orthorhombic CuIr3 (space group Cmmm, #65), +1.2% [100] uniaxial strain by HSE -> average DOS within approximately ±0.2 eV of the Fermi level 1.016 states/eV per atom, avg. Fermi velocity vF 4.270 10⁵ m/s, strain energy 2.045 meV atom⁻¹, uniaxial stress (tension positive) 3.810 GPa
orthorhombic MnInCd (space group Pmmm, #47) by HSE -> magnetization M 0.00 μB per atom
orthorhombic ScSi2 (space group Cmcm, #63) by HSE -> wavenumber of the lowest-lying optical phonon at the Brillouin zone centre (negative if imaginary) 161.0 1/cm
tetragonal RuPt2 (space group I4/mmm, #139) by r²SCAN -> lattice parameter a 2.730 angstrom, c-axis length 11.82 angstrom, theoretical density 18.52 g/cm³, average nearest-neighbor distance 2.703 angstrom
tetragonal Hf2TiC3 (space group I4/mmm, #139) by LDA (remark: doubtful: it includes the strain energy of another functional's geometry) -> formation enthalpy -0.97 eV/atom
tetragonal InO (space group I4/mmm, #139) by r²SCAN -> lattice parameter a 3.923 angstrom, c-axis length 9.514 angstrom, theoretical density 5.934 g/cm³, average nearest-neighbor distance 2.199 angstrom, minimum distance from O to its nearest neighbors 2.199 angstrom, longest O bond length in the first coordination shell 2.199 angstrom
KGaPo2 (space group I4/mcm) by MS-PBEl (remark: doubtful: it includes the strain energy of another functional's geometry) -> formation enthalpy -0.48 eV/atom
tetragonal Rh3Pt3Au2Zn4 (space group I4/mmm, #139), -1.6% [001] uniaxial strain by GGA-PBEsol -> wavenumber of the lowest-lying optical phonon at the Brillouin zone centre (negative if imaginary) 71.41 1/cm
tetragonal Na2CdSnTe4 (space group I-4, #82) by SOGGA11 -> calculated bandgap energy 1.69 eV
trigonal Sn2ZrS4Se2 (space group P3m1, #156) by MACE-MPA-0+D3(BJ) (machine-learned potential) -> mean atomic volume 23.1 Å³/atom
tetragonal LaFeMoC2 (space group I-4m2, #119) by r²SCAN -> average DOS within approximately ±0.4 eV of the Fermi level 0.611 states/eV per atom, E_mix (ref. LaFe2C2 and LaMo2C2, both I4/mmm) 40.60 meV atom⁻¹
trigonal Pt2ZnGa2 (space group P-3m1, #164) by GGA-PBEsol -> formation enthalpy -0.57 eV/atom
Sr2Ca4TeS5 (space group C2) by r2SCAN+D3(BJ) (remark: doubtful: it includes the strain energy of another functional's geometry) -> formation enthalpy -2.42 eV/atom
Li2Cd2PSb (space group R3m) by GGA-PBEsol -> formation enthalpy -0.39 eV/atom
tetragonal Ti2Ta5Hf (space group I4/mmm, #139) by GGA-PBEsol -> wavenumber of the lowest-lying optical phonon at the Brillouin zone centre (negative if imaginary) -36.27 1/cm
MgHgBe2Te4 (space group P3m1) by DD-r2SCANH -> calculated bandgap energy 1.88 eV